With ωB97M-V//r2SCAN+rVV10, we obtain for the reaction C5H9O2* + H2O → tBuCOOH + OH* at a full inhibitor layer of pivalic acid (bound by tBuCOOH + OH* → C5H9O2* + H2O; 3.3 per nm²) on amorphous HfO$_2$ with 6.7 OH/nm² (1.19 nm² cell) (remark: r2SCAN+rVV10 missed its lab check on layers' densities and losses; one patch of a glass that a learned potential made) a reaction energy (from the separated reactants to the adsorbed products) of -0.11 eV, a reaction energy (from the separated reactants to the separated products) of 0.94 eV and a desorption energy of the gaseous product of 1.05 eV.